Relaxed structures from a DFT study of O2 adsorbed on hydroxylated α-Al2O3(0001), with 5.1 terminal OH and 5.1 bridging OH per nm²

They can include metastable forms and reference structures, such as a clean host or a free molecule. Learned potentials proposed many of the starting structures, and made any amorphous part.

A slab (Al56H28O100, net moment 2 μB), relaxed in r2SCAN+rVV10 with the first 56 atoms held:
184
Lattice="12.5758 0 0 -6.2879 10.891 0 0 0 29" pbc="T T F"
H 12.078 0.426 5.001
H 7.579 1.984 5.002
H 3.086 3.545 5.004
H -1.402 5.098 5.001
H 6.686 6.653 5.001
H 2.189 8.203 5
H -2.3 9.76 5
O 7.993 1.371 5.608
O 3.509 2.935 5.607
O -0.982 4.489 5.608
O 7.103 6.043 5.608
O 2.608 7.595 5.608
O -1.886 9.149 5.608
O 6.199 10.703 5.608
H 1.772 1.181 7.071
H 9.855 2.739 7.071
H 5.361 4.297 7.069
H 0.868 5.855 7.068
H -3.622 7.409 7.069
H 4.464 8.963 7.069
H -0.028 10.52 7.068
Al 7.934 1.521 7.303
Al 3.443 3.078 7.303
Al -1.048 4.633 7.303
Al 7.036 6.189 7.303
Al 2.545 7.744 7.303
Al -1.947 9.3 7.302
Al 6.138 10.855 7.303
O 1.209 1.086 7.858
O 9.293 2.642 7.858
O 4.803 4.198 7.859
O 0.311 5.755 7.858
O -4.18 7.31 7.858
O 3.904 8.866 7.857
O -0.588 10.422 7.856
O 10.981 0.625 8.012
O 3.784 1.529 8.037
O 6.489 2.181 8.012
O -0.707 3.085 8.038
O 1.997 3.737 8.011
O 7.378 4.64 8.038
O -2.493 5.293 8.012
O 2.887 6.196 8.038
O 5.591 6.848 8.012
O -1.605 7.752 8.038
O 1.1 8.405 8.012
O 6.479 9.307 8.038
O -3.392 9.96 8.012
O 1.988 10.864 8.038
Al 5.336 1.127 8.858
Al 0.845 2.683 8.858
Al 8.929 4.239 8.858
Al 4.438 5.795 8.858
Al -0.054 7.351 8.858
Al -4.545 8.906 8.858
Al 3.539 10.462 8.858
Al 2.732 0.52 9.203
Al 10.817 2.076 9.203
Al 6.325 3.632 9.202
Al 1.834 5.189 9.202
Al -2.657 6.744 9.202
Al 5.427 8.3 9.203
Al 0.936 9.856 9.202
O 4.304 0.08 10.097
O 6.745 0.548 10.128
O 9.607 0.964 10.14
O -0.187 1.635 10.098
O 2.254 2.104 10.128
O 5.116 2.52 10.14
O 7.898 3.191 10.098
O 10.339 3.66 10.128
O 0.625 4.076 10.14
O 3.406 4.747 10.098
O 5.847 5.216 10.128
O 8.709 5.632 10.14
O -1.085 6.303 10.098
O 1.356 6.772 10.128
O 4.218 7.188 10.14
O 6.999 7.858 10.098
O -3.135 8.328 10.128
O -0.274 8.744 10.14
O 2.508 9.415 10.098
O 4.949 9.883 10.128
O -4.765 10.299 10.14
Al 12.56 0.004 10.954
Al 8.069 1.56 10.954
Al 3.578 3.116 10.954
Al -0.914 4.672 10.954
Al 7.171 6.228 10.954
Al 2.679 7.784 10.954
Al -1.812 9.34 10.954
Al 5.405 1.031 11.462
Al 0.914 2.587 11.462
Al 8.999 4.143 11.462
Al 4.507 5.699 11.462
Al 0.016 7.254 11.462
Al -4.476 8.81 11.462
Al 3.609 10.366 11.462
O 8.358 0.07 12.276
O 11.221 0.488 12.287
O 1.087 0.956 12.319
O 3.867 1.627 12.276
O 6.729 2.044 12.288
O 9.171 2.512 12.319
O -0.624 3.182 12.277
O 2.238 3.6 12.289
O 4.679 4.068 12.32
O 7.46 4.738 12.276
O -2.253 5.155 12.288
O 0.188 5.624 12.32
O 2.968 6.294 12.276
O 5.831 6.712 12.288
O 8.273 7.179 12.319
O -1.523 7.85 12.276
O 1.34 8.267 12.288
O 3.781 8.736 12.319
O 6.562 9.405 12.276
O -3.152 9.823 12.288
O -0.71 10.291 12.319
Al 2.658 0.514 13.219
Al 10.742 2.07 13.22
Al 6.251 3.626 13.219
Al 1.759 5.183 13.219
Al -2.731 6.738 13.22
Al 5.353 8.294 13.219
Al 0.861 9.85 13.219
Al 8.138 1.465 13.553
Al 3.647 3.021 13.554
Al -0.844 4.577 13.554
Al 7.241 6.133 13.553
Al 2.748 7.689 13.553
Al -1.743 9.244 13.553
Al -6.234 10.8 13.552
O 6.985 0.413 14.406
O 9.688 1.058 14.379
O 2.494 1.969 14.406
O 5.197 2.615 14.379
O -1.997 3.524 14.406
O 0.706 4.171 14.38
O 6.087 5.08 14.405
O 8.79 5.726 14.379
O 1.596 6.636 14.406
O 4.298 7.283 14.378
O -2.896 8.192 14.405
O -0.193 8.838 14.378
O 5.189 9.748 14.405
O -4.685 10.394 14.379
O -0.313 1.503 14.561
O 7.773 3.059 14.563
O 3.283 4.616 14.566
O -1.21 6.171 14.564
O 6.874 7.726 14.565
O 2.383 9.282 14.564
O -2.109 10.838 14.563
Al 5.539 1.069 15.118
Al 1.047 2.623 15.116
Al 9.133 4.18 15.118
Al 4.644 5.738 15.116
Al 0.15 7.293 15.118
Al -4.341 8.848 15.117
Al 3.743 10.404 15.117
H 11.711 1.399 15.355
H 7.219 2.956 15.355
H 2.724 4.513 15.354
H -1.763 6.067 15.356
H 6.321 7.621 15.357
H 1.829 9.178 15.356
H -2.662 10.734 15.355
O 5.475 1.218 16.812
O 0.975 2.759 16.811
O 9.07 4.328 16.812
O 4.597 5.898 16.811
O 0.09 7.442 16.811
O -4.4 8.999 16.812
O 3.681 10.552 16.812
H 5.891 0.607 17.419
H 1.402 2.15 17.412
H 9.49 3.719 17.418
H 5.013 5.284 17.415
H 0.515 6.835 17.415
H -3.981 8.389 17.417
H 4.098 9.94 17.418
O 1.84 5.392 18.724
O 2.64 4.495 18.775

A slab (Al56H28O100, net moment 2 μB), relaxed in r2SCAN+rVV10 with the first 56 atoms held:
184
Lattice="12.5758 0 0 -6.2879 10.891 0 0 0 29" pbc="T T F"
H 12.078 0.426 5.001
H 7.579 1.984 5.002
H 3.086 3.545 5.004
H -1.402 5.098 5.001
H 6.686 6.653 5.001
H 2.189 8.203 5
H -2.3 9.76 5
O 7.993 1.371 5.608
O 3.509 2.935 5.607
O -0.982 4.489 5.608
O 7.103 6.043 5.608
O 2.608 7.595 5.608
O -1.886 9.149 5.608
O 6.199 10.703 5.608
H 1.772 1.181 7.071
H 9.855 2.739 7.071
H 5.361 4.297 7.069
H 0.868 5.855 7.068
H -3.622 7.409 7.069
H 4.464 8.963 7.069
H -0.028 10.52 7.068
Al 7.934 1.521 7.303
Al 3.443 3.078 7.303
Al -1.048 4.633 7.303
Al 7.036 6.189 7.303
Al 2.545 7.744 7.303
Al -1.947 9.3 7.302
Al 6.138 10.855 7.303
O 1.209 1.086 7.858
O 9.293 2.642 7.858
O 4.803 4.198 7.859
O 0.311 5.755 7.858
O -4.18 7.31 7.858
O 3.904 8.866 7.857
O -0.588 10.422 7.856
O 10.981 0.625 8.012
O 3.784 1.529 8.037
O 6.489 2.181 8.012
O -0.707 3.085 8.038
O 1.997 3.737 8.011
O 7.378 4.64 8.038
O -2.493 5.293 8.012
O 2.887 6.196 8.038
O 5.591 6.848 8.012
O -1.605 7.752 8.038
O 1.1 8.405 8.012
O 6.479 9.307 8.038
O -3.392 9.96 8.012
O 1.988 10.864 8.038
Al 5.336 1.127 8.858
Al 0.845 2.683 8.858
Al 8.929 4.239 8.858
Al 4.438 5.795 8.858
Al -0.054 7.351 8.858
Al -4.545 8.906 8.858
Al 3.539 10.462 8.858
Al 2.732 0.521 9.203
Al 10.817 2.076 9.203
Al 6.325 3.632 9.202
Al 1.834 5.188 9.203
Al -2.657 6.744 9.203
Al 5.427 8.3 9.203
Al 0.935 9.856 9.202
O 4.303 0.08 10.097
O 6.745 0.548 10.127
O 9.607 0.964 10.139
O -0.186 1.636 10.097
O 2.255 2.106 10.131
O 5.115 2.52 10.141
O 7.898 3.19 10.097
O 10.34 3.659 10.129
O 0.625 4.076 10.143
O 3.405 4.747 10.099
O 5.847 5.215 10.128
O 8.71 5.632 10.139
O -1.084 6.302 10.099
O 1.356 6.771 10.129
O 4.217 7.187 10.141
O 7 7.858 10.097
O -3.135 8.328 10.128
O -0.274 8.744 10.139
O 2.507 9.414 10.097
O 4.949 9.882 10.126
O -4.766 10.299 10.139
Al 12.559 0.005 10.951
Al 8.069 1.56 10.953
Al 3.579 3.117 10.959
Al -0.913 4.671 10.957
Al 7.171 6.226 10.953
Al 2.679 7.784 10.954
Al -1.812 9.34 10.953
Al 5.404 1.032 11.461
Al 0.916 2.587 11.463
Al 9.001 4.141 11.461
Al 4.506 5.7 11.463
Al 0.015 7.253 11.462
Al -4.476 8.81 11.461
Al 3.608 10.365 11.46
O 8.357 0.071 12.273
O 11.22 0.486 12.282
O 1.088 0.956 12.317
O 3.866 1.629 12.279
O 6.729 2.044 12.286
O 9.173 2.511 12.319
O -0.621 3.183 12.281
O 2.237 3.603 12.299
O 4.678 4.069 12.321
O 7.463 4.738 12.271
O -2.251 5.154 12.289
O 0.189 5.623 12.326
O 2.965 6.293 12.278
O 5.832 6.712 12.288
O 8.274 7.179 12.318
O -1.524 7.85 12.274
O 1.338 8.266 12.287
O 3.779 8.735 12.317
O 6.561 9.403 12.275
O -3.153 9.824 12.287
O -0.712 10.293 12.316
Al 2.658 0.516 13.221
Al 10.744 2.067 13.222
Al 6.253 3.625 13.214
Al 1.758 5.185 13.223
Al -2.73 6.737 13.217
Al 5.35 8.293 13.221
Al 0.859 9.851 13.216
Al 7.245 6.133 13.55
Al -1.746 9.246 13.55
Al 6.34 10.796 13.546
Al 8.139 1.464 13.552
Al 3.648 3.026 13.562
Al -0.841 4.575 13.56
Al 2.744 7.69 13.553
O 6.984 0.413 14.403
O 9.686 1.056 14.379
O 2.496 1.972 14.412
O 5.199 2.614 14.379
O -1.996 3.523 14.409
O 0.712 4.169 14.398
O 6.093 5.074 14.392
O 8.793 5.724 14.378
O 1.592 6.638 14.414
O 4.292 7.283 14.372
O -2.897 8.192 14.403
O -0.195 8.842 14.37
O 5.188 9.747 14.403
O -4.687 10.395 14.377
O -0.324 1.5 14.537
O 7.774 3.057 14.561
O 3.298 4.625 14.594
O -1.21 6.17 14.565
O 6.875 7.719 14.574
O 2.379 9.284 14.56
O -2.111 10.838 14.563
Al 5.539 1.067 15.117
Al 1.038 2.606 15.115
Al 9.132 4.179 15.117
Al 4.667 5.751 15.118
Al 0.143 7.301 15.117
Al -4.343 8.849 15.117
Al 3.742 10.401 15.117
H 11.722 1.395 15.345
H 7.217 2.955 15.35
H 2.707 4.542 15.361
H -1.77 6.073 15.353
H 6.336 7.593 15.376
H 1.825 9.184 15.353
H -2.66 10.729 15.357
O 5.476 1.213 16.811
O 0.887 2.627 16.811
O 9.061 4.325 16.812
O 4.781 5.995 16.801
O 0.049 7.486 16.806
O -4.381 9.017 16.811
O 3.674 10.535 16.812
H 5.889 0.598 17.416
H 1.291 1.976 17.383
H 9.478 3.711 17.415
H 5.265 5.406 17.379
H 0.445 6.886 17.435
H -3.959 8.409 17.416
H 4.104 9.925 17.41
O 2.011 5.247 17.581
O 2.457 4.729 18.572

A slab (Al56H28O100, net moment 2 μB), relaxed in r2SCAN+rVV10 with the first 56 atoms held:
184
Lattice="12.5758 0 0 -6.2879 10.891 0 0 0 29" pbc="T T F"
H 12.078 0.426 5.001
H 7.579 1.984 5.002
H 3.086 3.545 5.004
H -1.402 5.098 5.001
H 6.686 6.653 5.001
H 2.189 8.203 5
H -2.3 9.76 5
O 7.993 1.371 5.608
O 3.509 2.935 5.607
O -0.982 4.489 5.608
O 7.103 6.043 5.608
O 2.608 7.595 5.608
O -1.886 9.149 5.608
O 6.199 10.703 5.608
H 1.772 1.181 7.071
H 9.855 2.739 7.071
H 5.361 4.297 7.069
H 0.868 5.855 7.068
H -3.622 7.409 7.069
H 4.464 8.963 7.069
H -0.028 10.52 7.068
Al 7.934 1.521 7.303
Al 3.443 3.078 7.303
Al -1.048 4.633 7.303
Al 7.036 6.189 7.303
Al 2.545 7.744 7.303
Al -1.947 9.3 7.302
Al 6.138 10.855 7.303
O 1.209 1.086 7.858
O 9.293 2.642 7.858
O 4.803 4.198 7.859
O 0.311 5.755 7.858
O -4.18 7.31 7.858
O 3.904 8.866 7.857
O -0.588 10.422 7.856
O 10.981 0.625 8.012
O 3.784 1.529 8.037
O 6.489 2.181 8.012
O -0.707 3.085 8.038
O 1.997 3.737 8.011
O 7.378 4.64 8.038
O -2.493 5.293 8.012
O 2.887 6.196 8.038
O 5.591 6.848 8.012
O -1.605 7.752 8.038
O 1.1 8.405 8.012
O 6.479 9.307 8.038
O -3.392 9.96 8.012
O 1.988 10.864 8.038
Al 5.336 1.127 8.858
Al 0.845 2.683 8.858
Al 8.929 4.239 8.858
Al 4.438 5.795 8.858
Al -0.054 7.351 8.858
Al -4.545 8.906 8.858
Al 3.539 10.462 8.858
Al 2.732 0.52 9.202
Al 10.817 2.076 9.203
Al 6.325 3.632 9.203
Al 1.834 5.189 9.202
Al -2.657 6.744 9.202
Al 5.427 8.3 9.202
Al 0.936 9.856 9.203
O 4.305 0.08 10.097
O 6.746 0.549 10.13
O 9.607 0.964 10.142
O -0.187 1.635 10.098
O 2.255 2.104 10.128
O 5.116 2.52 10.141
O 7.898 3.191 10.099
O 10.339 3.659 10.129
O 0.625 4.076 10.14
O 3.406 4.747 10.098
O 5.847 5.216 10.128
O 8.709 5.631 10.14
O -1.085 6.303 10.098
O 1.356 6.772 10.128
O 4.217 7.188 10.14
O 6.999 7.858 10.097
O -3.135 8.327 10.127
O -0.274 8.744 10.14
O 2.507 9.415 10.098
O 4.948 9.883 10.128
O -4.765 10.299 10.139
Al 12.56 0.004 10.954
Al 8.07 1.561 10.957
Al 3.578 3.116 10.955
Al -0.913 4.672 10.954
Al 7.171 6.228 10.953
Al 2.679 7.784 10.954
Al -1.812 9.34 10.953
Al 5.406 1.031 11.462
Al 0.914 2.587 11.462
Al 8.999 4.142 11.463
Al 4.507 5.698 11.461
Al 0.016 7.254 11.462
Al -4.476 8.81 11.46
Al 3.608 10.367 11.463
O 8.358 0.071 12.28
O 11.22 0.488 12.288
O 1.087 0.956 12.319
O 3.868 1.627 12.276
O 6.73 2.044 12.292
O 9.17 2.512 12.323
O -0.624 3.182 12.276
O 2.238 3.599 12.288
O 4.679 4.068 12.32
O 7.459 4.737 12.275
O -2.253 5.155 12.288
O 0.188 5.624 12.32
O 2.968 6.294 12.276
O 5.83 6.711 12.287
O 8.272 7.18 12.316
O -1.523 7.849 12.275
O 1.339 8.268 12.289
O 3.781 8.735 12.319
O 6.562 9.406 12.273
O -3.152 9.822 12.285
O -0.709 10.292 12.319
Al 2.659 0.513 13.219
Al 10.743 2.07 13.221
Al 6.251 3.628 13.218
Al 1.76 5.182 13.219
Al -2.733 6.738 13.218
Al 5.353 8.293 13.217
Al 0.861 9.851 13.223
Al 8.139 1.466 13.56
Al 3.648 3.021 13.554
Al -0.843 4.577 13.554
Al 7.239 6.133 13.55
Al 2.748 7.688 13.553
Al -1.744 9.243 13.55
Al -6.233 10.8 13.552
O 6.984 0.415 14.414
O 9.689 1.057 14.384
O 2.495 1.968 14.405
O 5.199 2.616 14.383
O -1.997 3.523 14.404
O 0.706 4.17 14.379
O 6.087 5.08 14.405
O 8.788 5.728 14.371
O 1.595 6.636 14.405
O 4.298 7.282 14.378
O -2.896 8.192 14.404
O -0.195 8.839 14.379
O 5.19 9.746 14.401
O -4.685 10.393 14.378
O -0.311 1.502 14.563
O 7.78 3.062 14.577
O 3.282 4.615 14.565
O -1.21 6.169 14.569
O 6.873 7.726 14.56
O 2.382 9.282 14.565
O -2.115 10.837 14.551
Al 5.53 1.065 15.116
Al 1.049 2.624 15.117
Al 9.14 4.19 15.119
Al 4.641 5.737 15.117
Al 0.149 7.293 15.118
Al -4.342 8.846 15.116
Al 3.746 10.399 15.116
H -2.662 10.737 15.348
H 11.712 1.397 15.356
H 7.212 2.964 15.358
H 2.727 4.512 15.355
H -1.761 6.06 15.362
H 6.32 7.623 15.353
H 1.832 9.174 15.359
O 5.406 1.183 16.809
O 0.988 2.77 16.812
O 9.127 4.4 16.807
O 4.581 5.888 16.811
O 0.099 7.453 16.812
O -4.409 8.987 16.811
O 3.705 10.528 16.813
H 5.775 0.549 17.422
H 1.412 2.161 17.415
H 9.537 3.797 17.425
H 4.995 5.279 17.42
H 0.515 6.844 17.419
H -3.994 8.371 17.413
H 4.136 9.908 17.399
O 8.236 1.776 18.234
O 7.842 0.758 18.743

A slab (Al56H28O100, net moment 2 μB), relaxed in r2SCAN+rVV10 with the first 56 atoms held:
184
Lattice="12.5758 0 0 -6.2879 10.891 0 0 0 29" pbc="T T F"
H 12.078 0.426 5.001
H 7.579 1.984 5.002
H 3.086 3.545 5.004
H -1.402 5.098 5.001
H 6.686 6.653 5.001
H 2.189 8.203 5
H -2.3 9.76 5
O 7.993 1.371 5.608
O 3.509 2.935 5.607
O -0.982 4.489 5.608
O 7.103 6.043 5.608
O 2.608 7.595 5.608
O -1.886 9.149 5.608
O 6.199 10.703 5.608
H 1.772 1.181 7.071
H 9.855 2.739 7.071
H 5.361 4.297 7.069
H 0.868 5.855 7.068
H -3.622 7.409 7.069
H 4.464 8.963 7.069
H -0.028 10.52 7.068
Al 7.934 1.521 7.303
Al 3.443 3.078 7.303
Al -1.048 4.633 7.303
Al 7.036 6.189 7.303
Al 2.545 7.744 7.303
Al -1.947 9.3 7.302
Al 6.138 10.855 7.303
O 1.209 1.086 7.858
O 9.293 2.642 7.858
O 4.803 4.198 7.859
O 0.311 5.755 7.858
O -4.18 7.31 7.858
O 3.904 8.866 7.857
O -0.588 10.422 7.856
O 10.981 0.625 8.012
O 3.784 1.529 8.037
O 6.489 2.181 8.012
O -0.707 3.085 8.038
O 1.997 3.737 8.011
O 7.378 4.64 8.038
O -2.493 5.293 8.012
O 2.887 6.196 8.038
O 5.591 6.848 8.012
O -1.605 7.752 8.038
O 1.1 8.405 8.012
O 6.479 9.307 8.038
O -3.392 9.96 8.012
O 1.988 10.864 8.038
Al 5.336 1.127 8.858
Al 0.845 2.683 8.858
Al 8.929 4.239 8.858
Al 4.438 5.795 8.858
Al -0.054 7.351 8.858
Al -4.545 8.906 8.858
Al 3.539 10.462 8.858
Al 2.732 0.52 9.203
Al 10.817 2.076 9.203
Al 6.325 3.632 9.203
Al 1.834 5.188 9.202
Al -2.657 6.744 9.202
Al 5.427 8.3 9.202
Al 0.936 9.856 9.203
O 4.305 0.08 10.097
O 6.746 0.549 10.13
O 9.607 0.964 10.142
O -0.187 1.635 10.098
O 2.255 2.104 10.128
O 5.116 2.52 10.141
O 7.898 3.19 10.099
O 10.339 3.659 10.129
O 0.625 4.076 10.14
O 3.406 4.747 10.098
O 5.847 5.216 10.128
O 8.709 5.631 10.14
O -1.085 6.303 10.098
O 1.356 6.772 10.128
O 4.217 7.188 10.14
O 6.999 7.858 10.097
O -3.135 8.328 10.127
O -0.274 8.744 10.14
O 2.507 9.415 10.098
O 4.949 9.883 10.128
O -4.765 10.299 10.139
Al 12.56 0.004 10.954
Al 8.07 1.56 10.958
Al 3.578 3.116 10.955
Al -0.914 4.672 10.954
Al 7.171 6.228 10.953
Al 2.679 7.784 10.954
Al -1.812 9.34 10.953
Al 5.406 1.031 11.463
Al 0.914 2.587 11.462
Al 8.999 4.142 11.463
Al 4.507 5.698 11.461
Al 0.016 7.254 11.462
Al -4.476 8.81 11.46
Al 3.608 10.366 11.462
O 8.358 0.072 12.281
O 11.22 0.488 12.289
O 1.087 0.956 12.319
O 3.868 1.627 12.277
O 6.73 2.045 12.293
O 9.171 2.512 12.323
O -0.624 3.182 12.276
O 2.238 3.599 12.288
O 4.679 4.068 12.32
O 7.458 4.737 12.275
O -2.253 5.155 12.287
O 0.188 5.624 12.319
O 2.968 6.294 12.276
O 5.83 6.711 12.287
O 8.272 7.18 12.316
O -1.523 7.849 12.275
O 1.339 8.268 12.288
O 3.781 8.735 12.318
O 6.562 9.406 12.274
O -3.152 9.823 12.285
O -0.709 10.292 12.32
Al 2.659 0.513 13.22
Al 10.743 2.07 13.221
Al 6.25 3.628 13.219
Al 1.76 5.182 13.219
Al -2.733 6.738 13.218
Al 5.353 8.293 13.217
Al 0.861 9.85 13.223
Al 7.238 6.133 13.55
Al 8.139 1.467 13.561
Al 3.647 3.021 13.554
Al -0.843 4.577 13.553
Al 2.748 7.688 13.552
Al -1.744 9.243 13.551
Al -6.233 10.8 13.552
O 6.984 0.415 14.413
O 9.69 1.056 14.386
O 2.495 1.969 14.406
O 5.199 2.616 14.381
O -1.996 3.523 14.404
O 0.706 4.17 14.379
O 6.087 5.08 14.406
O 8.787 5.728 14.37
O 1.595 6.636 14.405
O 4.298 7.282 14.378
O -2.897 8.192 14.404
O -0.195 8.838 14.379
O 5.19 9.746 14.402
O -4.685 10.393 14.379
O -0.311 1.502 14.562
O 7.781 3.062 14.58
O 3.281 4.615 14.564
O -1.211 6.168 14.568
O 6.873 7.726 14.56
O 2.38 9.282 14.562
O -2.113 10.838 14.553
Al 5.532 1.066 15.116
Al 1.048 2.624 15.117
Al 9.141 4.191 15.119
Al 4.641 5.737 15.117
Al 0.149 7.292 15.118
Al -4.343 8.846 15.116
Al 3.745 10.397 15.116
H 11.711 1.398 15.354
H 7.213 2.961 15.362
H 2.726 4.513 15.354
H -1.761 6.059 15.362
H 6.321 7.623 15.353
H 1.833 9.174 15.358
H -2.66 10.736 15.351
O 5.416 1.19 16.809
O 0.98 2.769 16.812
O 9.135 4.401 16.807
O 4.579 5.887 16.811
O 0.095 7.446 16.812
O -4.413 8.985 16.811
O 3.691 10.51 16.813
H 5.827 0.583 17.423
H 1.4 2.16 17.418
H 9.597 3.833 17.422
H 4.991 5.276 17.42
H 0.515 6.837 17.418
H -3.994 8.372 17.414
H 4.133 9.892 17.395
O 8.117 1.627 18.258
O 9.187 1.908 18.736

A slab (Al56H28O100), relaxed in r2SCAN+rVV10 with the first 56 atoms held:
184
Lattice="12.5758 0 0 -6.2879 10.891 0 0 0 29" pbc="T T F"
H 12.078 0.426 5.001
H 7.579 1.984 5.002
H 3.086 3.545 5.004
H -1.402 5.098 5.001
H 6.686 6.653 5.001
H 2.189 8.203 5
H -2.3 9.76 5
O 7.993 1.371 5.608
O 3.509 2.935 5.607
O -0.982 4.489 5.608
O 7.103 6.043 5.608
O 2.608 7.595 5.608
O -1.886 9.149 5.608
O 6.199 10.703 5.608
H 1.772 1.181 7.071
H 9.855 2.739 7.071
H 5.361 4.297 7.069
H 0.868 5.855 7.068
H -3.622 7.409 7.069
H 4.464 8.963 7.069
H -0.028 10.52 7.068
Al 7.934 1.521 7.303
Al 3.443 3.078 7.303
Al -1.048 4.633 7.303
Al 7.036 6.189 7.303
Al 2.545 7.744 7.303
Al -1.947 9.3 7.302
Al 6.138 10.855 7.303
O 1.209 1.086 7.858
O 9.293 2.642 7.858
O 4.803 4.198 7.859
O 0.311 5.755 7.858
O -4.18 7.31 7.858
O 3.904 8.866 7.857
O -0.588 10.422 7.856
O 10.981 0.625 8.012
O 3.784 1.529 8.037
O 6.489 2.181 8.012
O -0.707 3.085 8.038
O 1.997 3.737 8.011
O 7.378 4.64 8.038
O -2.493 5.293 8.012
O 2.887 6.196 8.038
O 5.591 6.848 8.012
O -1.605 7.752 8.038
O 1.1 8.405 8.012
O 6.479 9.307 8.038
O -3.392 9.96 8.012
O 1.988 10.864 8.038
Al 5.336 1.127 8.858
Al 0.845 2.683 8.858
Al 8.929 4.239 8.858
Al 4.438 5.795 8.858
Al -0.054 7.351 8.858
Al -4.545 8.906 8.858
Al 3.539 10.462 8.858
Al 2.732 0.521 9.202
Al 10.817 2.076 9.204
Al 6.325 3.632 9.202
Al 1.834 5.189 9.202
Al -2.658 6.744 9.202
Al 5.426 8.3 9.203
Al 0.936 9.856 9.203
O 4.303 0.079 10.098
O 6.746 0.548 10.128
O 9.607 0.964 10.14
O -0.186 1.635 10.099
O 2.254 2.104 10.128
O 5.115 2.519 10.139
O 7.897 3.191 10.098
O 10.339 3.661 10.129
O 0.624 4.076 10.14
O 3.406 4.746 10.097
O 5.847 5.215 10.127
O 8.709 5.632 10.14
O -1.086 6.303 10.099
O 1.356 6.772 10.128
O 4.217 7.187 10.139
O 7 7.859 10.098
O -3.135 8.329 10.128
O -0.274 8.744 10.14
O 2.508 9.414 10.098
O 4.949 9.883 10.129
O -4.765 10.3 10.14
Al 12.56 0.003 10.955
Al 8.07 1.56 10.953
Al 3.578 3.117 10.954
Al -0.914 4.673 10.955
Al 7.169 6.227 10.955
Al 2.68 7.783 10.956
Al -1.812 9.34 10.953
Al 5.406 1.032 11.461
Al 0.913 2.587 11.462
Al 8.997 4.143 11.461
Al 4.506 5.698 11.461
Al 0.016 7.255 11.462
Al -4.477 8.81 11.458
Al 3.61 10.364 11.465
O 8.359 0.07 12.277
O 11.221 0.492 12.286
O 1.088 0.957 12.324
O 3.867 1.627 12.275
O 6.729 2.043 12.287
O 9.171 2.513 12.318
O -0.625 3.183 12.278
O 2.237 3.599 12.288
O 4.679 4.067 12.318
O 7.46 4.741 12.276
O -2.254 5.156 12.289
O 0.186 5.624 12.319
O 2.967 6.294 12.274
O 5.828 6.71 12.283
O 8.276 7.182 12.319
O -1.525 7.851 12.278
O 1.339 8.268 12.288
O 3.783 8.732 12.322
O 6.565 9.411 12.277
O -3.155 9.822 12.293
O -0.709 10.292 12.318
Al 2.661 0.518 13.217
Al 10.74 2.073 13.221
Al 6.252 3.627 13.22
Al 1.759 5.183 13.217
Al -2.731 6.735 13.217
Al 5.356 8.289 13.231
Al 0.865 9.85 13.222
Al 8.138 1.466 13.552
Al 3.646 3.024 13.552
Al -0.845 4.579 13.556
Al 7.234 6.136 13.554
Al 2.749 7.687 13.555
Al -1.737 9.247 13.55
Al -6.238 10.805 13.553
O 6.985 0.416 14.408
O 9.686 1.062 14.379
O 2.494 1.968 14.406
O 5.195 2.617 14.38
O -2 3.529 14.408
O 0.705 4.171 14.378
O 6.085 5.081 14.406
O 8.787 5.733 14.382
O 1.592 6.635 14.401
O 4.289 7.275 14.391
O -2.885 8.197 14.419
O -0.193 8.841 14.378
O 5.182 9.755 14.394
O -4.684 10.399 14.399
O 6.848 7.734 14.52
O -0.311 1.504 14.57
O 7.768 3.063 14.55
O 3.279 4.616 14.56
O -1.211 6.176 14.568
O 2.381 9.283 14.564
O -2.108 10.845 14.55
Al 5.539 1.072 15.116
Al 1.049 2.627 15.118
Al 9.127 4.182 15.117
Al 4.643 5.734 15.126
Al 0.153 7.297 15.12
Al -4.365 8.819 15.052
Al 3.743 10.406 15.119
H 2.718 4.516 15.348
H -2.667 10.754 15.338
H 11.711 1.394 15.361
H 7.226 2.962 15.35
H -1.774 6.084 15.355
H 6.325 7.702 15.374
H 1.836 9.173 15.361
O 5.44 1.205 16.81
O 1.002 2.79 16.811
O 9.021 4.279 16.811
O 4.585 5.762 16.841
O 0.121 7.47 16.81
O -4.412 8.686 16.818
O 3.696 10.544 16.815
O 5.873 8.183 16.917
O 6.884 9.206 17.191
H 4.852 4.994 17.349
H 5.855 0.596 17.42
H 1.411 2.186 17.429
H 9.452 3.676 17.414
H 0.504 6.85 17.429
H 4.155 9.898 17.355
H 6.014 7.506 17.603
